According to r²SCAN+U, Na6Ni5Mn6O23 (P1) has a magnetic moment per atom of 0.10 μB per atom.